First-principles data

| Compound | Case | Theory | P height change z(6.54 fs) − z(0) [Å] | P height change z(13.72 fs) − z(0) [Å] | P height change z(21.58 fs) − z(0) [Å] | P height change z(30 fs) − z(0) [Å] | P height change z(41.14 fs) − z(0) [Å] | P height change z(52.16 fs) − z(0) [Å] |
|---|---|---|---|---|---|---|---|---|
| bare GaP(110) surface | recoil ejection of P from the surface, P atom 2.13 Å below the topmost atom, with 4 P-Ga bonds to the surface, 11.29 eV recoil along the outward surface normal, 1.25 nm² cell, 0 K, single trajectory | r2SCAN molecular dynamics | 0.54 | 1.07 | 1.56 | 2.03 | 2.56 | 3.02 |